DFT results

* CsGeON [No. 29]: r2SCAN meta-GGA oxygen 2p occupation number per atom 5.2, occupied O 2p band centre relative to the VBM -1.51 eV, nitrogen 2p occupation number per atom 4.4, occupied N 2p band centre relative to the VBM -2.85 eV
* C4H8MgN2O8S [P-1]: r2SCAN+rVV10 oxygen 2p occupation number per atom 4.9, occupied O 2p band centre relative to the VBM -3.14 eV, sulfur 3p occupation number per atom 3.2, occupied S 3p band centre relative to the VBM -3.35 eV